HSE06 gives the (100) surface of TiTa2NbC4 (I-4m2) (6.6 Å film) (remark: doubtful: it includes the strain energy of another functional's geometry) a γ$_{surf}$ of 1.66 J m⁻².
PET-OMat-S (machine-learned potential) gives the (010) surface of Ca6Pt5Ag (Cmmm) (7.3 Å film) a γ$_{surf}$ of 0.73 J m⁻².
PET-OMAD-S (machine-learned potential) gives the (010) face of Ga$_{2}$InPSb$_{2}$ (Cm) (6.4 Å film) a γ$_{surf}$ of 0.53 J m⁻².
EAM (force field) predicts that the (100) face of NiCo$_{2}$W (I$\bar{4}$m2) (7.1 Å film) has a γ$_{surf}$ of 2.15 J m⁻².
PBEsol predicts that the (101) face of Ni$_{4}$CoFe$_{5}$ (P4/m) (8.9 Å film) has a γ$_{surf}$ of 2.97 J m⁻².
HSE06 gives the (110) face of Ga$_{2}$AgPd$_{8}$ (C2/m) (7.6 Å film) (remark: doubtful: it includes the strain energy of another functional's geometry) a γ$_{surf}$ of 1.40 J m⁻².
HSE06 predicts that the (100) surface of CrSnO4 (I-4m2) (7.6 Å film) (remark: doubtful: it includes the strain energy of another functional's geometry) has a γ$_{surf}$ of 0.71 J m⁻².
PBEsol gives the (110) face of YSr$_{4}$Te$_{5}$ (I4/m) (7.2 Å film) a γ$_{surf}$ of 0.52 J m⁻².
r2SCAN predicts that the (100) surface of CaPdAuGa2 (P4/nmm) (4.2 Å film) has a γ$_{surf}$ of 0.97 J m⁻².
r2SCAN gives the (100) face of ULi$_{3}$O$_{4}$ (I4/mmm) (6.7 Å film) (remark: doubtful: it includes the strain energy of another functional's geometry) a γ$_{surf}$ of 0.85 J m⁻².
BEEF-vdW predicts that the (101) surface of Ti5GeSb2 (I4/mcm) (4.6 Å film) (remark: doubtful: it includes the strain energy of another functional's geometry) has a γ$_{surf}$ of 1.34 J m⁻².
PBEsol predicts that the (11-20) surface of HgAsP (R3m) (5.1 Å film) has a γ$_{surf}$ of 0.36 J m⁻².
rMS-RPBEl gives the (11$\bar{2}$0) face of Cu$_{2}$MgCaP$_{2}$ (P$\bar{3}$m1) (7.9 Å film) (remark: doubtful: it includes the strain energy of another functional's geometry) a γ$_{surf}$ of 0.75 J m⁻².
PBEsol predicts that the (100) face of Sn$_{2}$CuPdLa (P4/nmm) (9.0 Å film) has a γ$_{surf}$ of 1.10 J m⁻².
r2SCAN+SOC predicts that the (10$\bar{1}$0) face of InPd$_{2}$La$_{3}$Mg$_{3}$ (P$\bar{6}$2m) (13.0 Å film) (remark: doubtful: it includes the strain energy of another functional's geometry) has a γ$_{surf}$ of 1.00 J m⁻².
HSE06 predicts that the (010) face of arsenopyrite-type FeAsSe (14.5 Å film) (remark: doubtful: it includes the strain energy of another functional's geometry) has a γ$_{surf}$ of 1.13 J m⁻².
PBEsol predicts that the (010) face of Sc$_{3}$SiSe$_{2}$ (C2/c) (11.4 Å film) has a γ$_{surf}$ of 1.58 J m⁻².
r2SCAN gives the (100) face of TaZr$_{4}$C$_{4}$ (I4/m) (3.6 Å film) a γ$_{surf}$ of 2.54 J m⁻².
BEEF-vdW predicts that the (11$\bar{2}$0) face of NiCaO$_{3}$ (R$\bar{3}$c) (8.0 Å film) (remark: doubtful: it includes the strain energy of another functional's geometry) has a γ$_{surf}$ of 0.89 J m⁻².
PET-MAD-S 1.6 (machine-learned potential) gives the (110) face of In$_{2}$PdSc (C2/m) (6.7 Å film) a γ$_{surf}$ of 1.07 J m⁻².
r2SCAN+D4 predicts that the (100) face of AuFrSe (Cmcm) (7.3 Å film) has a γ$_{surf}$ of 0.21 J m⁻².
PBEsol+SOC gives the (001) surface of CeTeCl (P4/nmm) (8.1 Å film) a γ$_{surf}$ of 0.44 J m⁻².
HSE12s predicts that the (010) face of CoZr$_{2}$Si$_{2}$ (C2/m) (5.8 Å film) (remark: doubtful: it includes the strain energy of another functional's geometry) has a γ$_{surf}$ of 2.62 J m⁻².
PBEsol predicts that the (001) surface of TiV5W6 (Immm) (19.5 Å film) has a γ$_{surf}$ of 3.15 J m⁻².